DFT results

gas-phase ligand exchange Ti(N(CH3)2)4 + Al(CH3)2Cl → Ti(N(CH3)2)3Cl + Al(N(CH3)2)(CH3)2 / ωB97X-D3(BJ) / length of the newly formed Ti–Cl bond in the first product: 2.28 Å / Ti-Cl Mayer BO (bond formed, product 1): 0.99 / Hirshfeld charge of Ti in the first product: 0.45 e / newly formed Al–N bond distance in product 2: 1.78 Å / Mayer bond order between the newly bonded Al and N atoms in the second product: 1.14 / Hirshfeld partial charge q(Al) in the second product: 0.57 e